First-principles data

Within r2SCAN+rVV10, NaMnSb (P4/nmm) is found to have a formation energy of -0.49 eV per atom.
Na2RhSb (F-43m) was studied in r2SCAN meta-GGA, where its formation energy equals -0.20 eV per atom.
orthorhombic Cu3ITe (Pmm2, No. 25) was studied in r2SCAN+rVV10, where its formation energy equals 0.07 eV per atom.
Within HSE06+D3, rhombohedral I2InTl (R-3m, No. 166) is found to have a formation energy of -0.54 eV per atom.
monoclinic Be7FNbO9 (P2, No. 3) was studied in DFT-LDA, where its formation energy equals -3.08 eV per atom.
Within GGA-PBEsol, monoclinic LiNaO4Y2 (C2, No. 5) is found to have a formation energy of -2.91 eV per atom.
Within r2SCAN+D4, orthorhombic ClPSi (Pca2_1, No. 29) is found to have a formation energy of -0.69 eV per atom.
tetragonal Cd4CsSb2Sn (P4/mmm, No. 123) was studied in GGA-PBEsol, where its formation energy equals -0.15 eV per atom.
Within r2SCAN meta-GGA, tetragonal Ni4Sb4Ti3 (I-42m, No. 121) is found to have a formation energy of -0.63 eV per atom.
tetragonal BiF4Tl (P4/mmm, No. 123) was studied in r2SCAN+rVV10, where its formation energy equals -2.38 eV per atom.
rhombohedral Bi2Te3 (R-3m) was studied in r2SCAN+D4, where its formation energy equals -0.27 eV per atom. In the lab, Bi2Te3 (R-3m) shows a formation enthalpy of -78.24 kJ/mol (298 K).
rhombohedral As4BrO6Rb (R3m, No. 160) was studied in r2SCAN+rVV10, where its formation energy equals -1.43 eV per atom.
Within r2SCAN meta-GGA, Mg2Os3Si (P63/mmc) is found to have a formation energy of -0.05 eV per atom.
trigonal Bi2Cl9Rb3 (P321, No. 150) was studied in r2SCAN meta-GGA, where its formation energy equals -1.67 eV per atom.
Tb2Pd2In (P4/mbm) was studied in r2SCAN meta-GGA, where its formation energy equals -0.95 eV per atom.
orthorhombic CsO5Po2Rb (Amm2, No. 38) was studied in r2SCAN meta-GGA, where its formation energy equals -1.29 eV per atom.